We ran r2SCAN meta-GGA on Sr3Lu2O6 (I4/mmm) and found that its average net Bader charge per Sr atom is 1.59 e, its average net Bader charge per Lu atom is 2.05 e and its average net Bader charge per O atom is -1.48 e.
We ran r2SCAN+rVV10 on Fr5PaO5 (C2/m) and found that its average net Bader charge per Fr atom is 0.79 e, its average net Bader charge per Pa atom is 2.81 e and its average net Bader charge per O atom is -1.36 e.
When SrMgPdSn2 (I-4m2) is calculated with r2SCAN meta-GGA, the average net Bader charge per Sr atom is 1.39 e, the average net Bader charge per Mg atom is 1.52 e, the average net Bader charge per Pd atom is -0.91 e and the average net Bader charge per Sn atom is -1.00 e.
When HgSbP (P3m1) is calculated with r2SCAN+rVV10, the average net Bader charge per Hg atom is -0.01 e, the average net Bader charge per Sb atom is 0.56 e and the average net Bader charge per P atom is -0.55 e.